{"formula": "cubic TiIr7", "sg": "Fm-3m, no. 225", "case": "+1% biaxial strain in the (001) plane", "xc": "HSE", "computed band-gap energy [eV]": 0.0}
{"formula": "monoclinic lutetium oxide fluoride", "sg": "P2_1/c, no. 14", "xc": "vdW-DF-cx", "computed band-gap energy [eV]": 4.7}
{"formula": "Ca6TiS8", "sg": "Fm-3m", "xc": "HSE", "computed band-gap energy [eV]": 2.5}
{"formula": "orthorhombic ordered Sn0.125Si0.875", "sg": "Cmm2, no. 35", "xc": "rev-vdW-DF2", "remark": "doubtful: the gap is so narrow that the bands may be crossed or inverted", "computed band-gap energy [eV]": 0.0}
{"formula": "NaCdPO4", "sg": "I-4", "xc": "DSH", "computed band-gap energy [eV]": 7.6}
{"formula": "BaGa3Al", "sg": "I4mm", "xc": "HISS", "computed band-gap energy [eV]": 0.0}
{"formula": "InAlB2Sb3P", "sg": "Pmm2", "xc": "r²SCAN", "computed band-gap energy [eV]": 0.0}
{"formula": "rhombohedral lanthanum orthoferrite", "case": "+2.4% biaxial strain in the (0001) plane, other dimensions held", "xc": "HSE", "computed band-gap energy [eV]": 2.1}
{"formula": "BeZn5Te6", "sg": "P3m1", "xc": "HSE", "computed band-gap energy [eV]": 2.4}
{"formula": "tetragonal LiCdPS4", "sg": "I-4, no. 82", "xc": "HSE", "computed band-gap energy [eV]": 4.0}
{"formula": "SrMgPtGe2", "sg": "I-4m2", "xc": "BEEF-vdW", "computed band-gap energy [eV]": 0.0}
{"formula": "Al3AsSb2", "sg": "P3m1", "xc": "HSE", "computed band-gap energy [eV]": 1.1}
{"formula": "orthorhombic Cs2PbBrI3", "sg": "Immm, no. 71", "xc": "HSE", "computed band-gap energy [eV]": 2.5}
{"formula": "hexagonal AuCoSe2", "sg": "P6_3/mmc, no. 194", "case": "on the lattice of AuCoS2", "xc": "HSE", "remark": "doubtful", "computed band-gap energy [eV]": 0.4}
{"formula": "tetragonal RbIF", "sg": "I4/mmm, no. 139", "xc": "r²SCAN", "computed band-gap energy [eV]": 1.7}
{"formula": "tetragonal BaAuGaGe2", "sg": "I-4m2, no. 119", "xc": "HSE", "computed band-gap energy [eV]": 0.0}